First-principles data

Formula, Space group, Functional, Conduction-band effective mass [m_e]
nickel niobium oxide NiNbO4, No. 13, r²SCAN+U, 0.84